{"formula": "TlBaPrSc₂Se₂S₄", "sg": "Cc", "xc": "DFT-r2SCAN", "remark": "4f levels left out", "calculated band gap E_g [eV]": 1.70}
{"formula": "bismuth titanate", "sg": "I4̄3d", "xc": "DFT-PBEsol", "bulk modulus K [GPa]": 44}
{"formula": "BaCuInS₃", "sg": "Cmcm", "xc": "vdW-DF3-opt2", "formation energy [eV/atom]": -1.08}
{"formula": "Mg2C3", "sg": "Pnnm", "xc": "r²SCANh", "calculated minimum vertical gap between the valence and conduction bands [eV]": 3.57, "mass per unit volume [g/cm^3]": 2.25, "E_compound − E_competing phases [meV/atom]": 67, "measured": "density = 2.204 g/cm³ (X-ray)"}
{"formula": "pyrite-type magnesium fluoride", "xc": "DFT-r2SCAN", "total magnetic moment per atom [μB per atom]": 0.00}
{"formula": "Ba2ReH7", "sg": "Fmm2", "xc": "Meep, on r²SCAN with the gap of HSE06", "extinction ratio of the wire-grid polariser at a wavelength of 193 nm [dB]": 23.8, "wire-grid polarizer transmittance at 193 nm [%]": 26}
{"formula": "VW₂Mo₂", "sg": "C2/m", "xc": "DFT-r2SCAN", "mass per unit volume [g/cm^3]": 13.29, "E_compound − E_competing phases [meV/atom]": 19, "crystal binding energy relative to isolated atoms [eV/atom]": 6.44, "density of states at the Fermi level [per eV per atom]": 0.43}
{"formula": "Hg3GeTe5", "sg": "C2221", "xc": "DFT-HSE06", "calculated minimum vertical gap between the valence and conduction bands [eV]": 0.89}
{"formula": "PbMgSi₂O₆", "sg": "C2/c", "xc": "DFT-r2SCAN", "bulk modulus K [GPa]": 118}
{"formula": "HfZrBr8", "sg": "C2", "xc": "r²SCAN+rVV10", "calculated band gap E_g [eV]": 2.72}
{"formula": "Na₂NiO₂", "sg": "Cmc2₁", "case": "temperature: 300", "xc": "DFT-HSE06", "lattice thermal conductivity along the most conductive direction at room temperature from the Boltzmann transport equation with HSE06 [W m-1 K-1]": 20.64, "directionally averaged lattice thermal conductivity κ_L of the isotopically pure crystal at room temperature from the HSE06 phonon BTE [W m-1 K-1]": 9.28, "relative weight of the four-phonon channel in the scattering of phonons that carry heat, from HSE06-based Boltzmann transport at room temperature [%]": 16.4, "Λ at κ_cum/κ_L = 0.5 (HSE06 phonon BTE, 300 K) [nm]": 12.1, "BTE-calculated a-axis lattice thermal conductivity κ_L at room temperature at the HSE06 level [W m-1 K-1]": 20.64, "κ_ph,b (300 K, HSE06 BTE) [W m-1 K-1]": 3.83}
{"formula": "RbKNaAlH₂F₄", "sg": "P4₂/mmc", "case": "(001) facet", "xc": "r²SCAN+rVV10", "surface energy σ [J m-2]": 0.55}